Computed values

r2SCAN predicts that a neutral O interstitial in Sr2AgGeSi2 (Fmmm) (24-atom cell, from the pure elements) has a formation energy E_f of -3.5 eV.